Computed values

r2SCAN gives an interstitial Br atom in Al2 Cu1 (No. 140) (preferred site, Br with 4 Al and 4 Cu as neighbors, host Al displaced from regular lattice positions) a shortest Br-Al interatomic distance of 2.44 angstrom, a shortest Br-Cu interatomic distance of 3.13 angstrom and a Br–vacancy distance (vacancy on the nearest ideal Al site) of 1.81 angstrom.